Calculated properties

| Compound | Symmetry | System | lab value | Method | Result |
|---|---|---|---|---|---|
| AlCu | I41/amd | - | AlCu (body-centered orthorhombic): band gap = 0 eV (metallic, no gap) | SCAN | theoretical E_gap 0.00 eV |
| TiNiPd2 | P4/mmm | at p = 9 GPa | - | HSE06 hybrid DFT | theoretical E_gap 0.00 eV |
| B4PAs2Sb | Pmm2 | - | - | PET-MAD-S 1.6 (machine-learned potential) | formation enthalpy -0.05 eV/atom |
| Nb5Mo3 | Cmmm | in the V5Mo3 lattice | - | DFT (PBEsol) | λe-ph 0.345; mean free path of electrons at room temperature 14.77 nm |